First-principles data

Formula	Case	Method	Remark	¹¹⁵In nuclear quadrupole coupling constant (C_Q) [MHz]
amorphous InGaZnO4 generated with a cooling rate of 3 K/ps	In atom (bonded to 5 O; 3.92 Å from the defect) at an O vacancy holding one H (charge +1; as H on metal; the missing O was bonded to 2 In and 1 Zn; nearest metals Zn at 1.8 Å, In at 2.1 Å, In at 2.1 Å, Ga at 3.3 Å and Zn at 3.5 Å)	HSE06 on r²SCAN geometries	such values missed their lab check, which had only other elements; a learned potential made the glass	106